| Compound | System | Method | Result |
|---|---|---|---|
| the second intermediate in the aqueous cleavage of the Ge-O bond of Ge(OGeH3)(OH)2-OGeH3 (a cluster model of GeO2) by HF2⁻ | 3 further explicit waters, etchant at 1 mol/L, associative path; at this point: adduct | B3LYP-D4/C-PCM | r(Ge–O_leaving) 2.016 angstrom; new-bond length d(Ge–F) 1.839 angstrom; angle subtended at the central atom by the added group and the leaving group 179 degrees |
| first intermediate in the aqueous cleavage of the Ge-O bond of Ge(OH)3-OSiH3 (a cluster model of SiGe's oxide) by acid hydrolysis with H3O⁺ | 6 further explicit waters, etchant at 1 mol/L, associative path; at this point: adduct | B3LYP-D4/C-PCM | r(Ge–O_leaving) 1.827 angstrom |
| fifth transition state in the aqueous cleavage of the Ge-O bond of GeF3-OSiH3 (a cluster model of SiGe's oxide) by acid hydrolysis with H3O⁺ | 3 further explicit waters, etchant at 1 mol/L, associative path; at this point: Ge-O breaks | B3LYP-D4/C-PCM | r(Ge–O_leaving) 2.785 angstrom; imaginary frequency magnitude 90 cm^-1 |
| third intermediate in the aqueous cleavage of the Ge-O bond of Ge(OH)3-OSiH3 (a cluster model of SiGe's oxide) by water | 2 further explicit waters, in pure water, associative path; at this point: adduct | B3LYP-D4/C-PCM | r(Ge–O_leaving) 2.148 angstrom |
| second intermediate along the reaction coordinate for Ge–O cleavage by HF2⁻ in water (GeO2 modeled as a Ge(OH)3-OGe(OH)3 cluster) | 6 further explicit waters, etchant at 1 mol/L, associative path; at this point: adduct | B3LYP-D4/C-PCM | r(Ge–O_leaving) 2.023 angstrom; new-bond length d(Ge–F) 1.842 angstrom; angle subtended at the central atom by the added group and the leaving group 176 degrees |